DFT results

[SCAN+rVV10] Ti5Ru2C3 (R-3m): density of states within about 0.4 eV of the Fermi level = 0.524 states/eV per atom
[GGA-PBEsol] WPt9In2 (P4/mmm), neutral Pt-on-In antisite, 24-atom cell: density of states within about 0.4 eV of the Fermi level = 0.700 states/eV per atom
[r²SCAN] Ba3Mg3In2Ge (P-62m): volume = 33.0 Å³ per atom
[r²SCAN] V3Mo2Ru (P4/mmm), (110) surface, 6.4 Å film: mean distance to the nearest neighbour = 2.560 Å, distance between the film's outermost nuclei = 4.296 Å, shortest distance between two atoms = 2.486 Å
[SOGGA] In5Ga2Te5Se2 (No. 1), neutral Se vacancy defect (next to 6 In), supercell of 42 atoms: density of states within about 0.4 eV of the Fermi level = 0.379 states/eV per atom
[r²SCAN] MgScZn3 (No. 11), neutral Sc vacancy defect, supercell of 40 atoms: mean outward shift of the defect site's first shell of neighbours = -0.078 Å, largest shift of a host atom = 0.221 Å
[HSE] NbPd2, (110) thin film, approximately 9 Å thick, with Hf on the outermost Nb sites: computed band gap = 0.00 eV
[r²SCAN+D3(BJ)] RbLi2AcBi2 (No. 12): volume = 32.9 Å³ per atom
[r²SCAN] La2Pd6Al(0001) (No. 166), slab thickness = 11.6 Å: mean distance to the nearest neighbour = 2.583 Å, distance between the film's outermost nuclei = 9.300 Å, shortest distance between two atoms = 2.456 Å
[GGA-PBEsol] Ta2W4Mo (No. 8): density of states within about 0.2 eV of the Fermi level = 0.405 states/eV per atom, shear modulus (Hill average) = 123.6 GPa, Young's modulus (Hill average) = 323.8 GPa, Poisson's ratio (Hill average) = 0.310, longitudinal speed of sound in a polycrystal = 5.050 km/s, transverse speed of sound in a polycrystal = 2.651 km/s
[PET-MAD-S 1.6+D3(BJ) (machine-learned potential)] LaNbO4(101) (No. 88), slab thickness = 4.9 Å: surface energy = 1.09 J/m²
[r²SCAN] Hf6GaSb2(10-10) (No. 189), slab thickness = 6.5 Å: surface energy = 1.70 J/m²